## MgCd$_{2}$HgS$_{4}$ in I$\bar{4}$2m, tetragonal, ε_[100] = -0.8%, uniaxial
DFT-LDA results
calculated band gap: 1.0 eV

## Co$_{3}$CuAl$_{4}$ in P4/mmm, tetragonal, ε_[100] = +2.4%, uniaxial
revTPSS results
calculated band gap: 0.0 eV

## K2CdGe in Cmcm
r2SCAN0 results
calculated band gap: 1.1 eV

## LiAuH2S2 in Pm, at 12 GPa
hybrid DFT (HSE06) results
calculated band gap: 1.6 eV